First-principles data

1. monoclinic HfO2 (P21/c), Ir on Hf's site, net spin 1 μB at charge -2 and 0 μB at charge -3: r²SCAN (remark: one charge is never the lowest (negative U); such values missed their lab check) energy released on relaxing charge state -2 from the equilibrium geometry of charge state -3 to its own 0.83 eV, HR factor, q = -2, starting at the q = -3 geometry 25, effective phonon energy ħΩ in charge state -2, along the -2/-3 configuration coordinate 25 meV, energy released on relaxing charge state -3 from the equilibrium geometry of charge state -2 to its own 0.88 eV, HR factor, q = -3, starting at the q = -2 geometry 24, effective phonon energy ħΩ in charge state -3, along the -2/-3 configuration coordinate 29 meV